## diamond cubic Si (Fd-3m), Te on Si's site next to interstitial O, charge 0, Cs symmetry, local vibrational mode: the highest of 2, an asymmetric Si-O-Si stretch
RPBE at r2SCAN's lattice results
harmonic vibrational frequency (64-site supercell, single k-point): 1048 cm^-1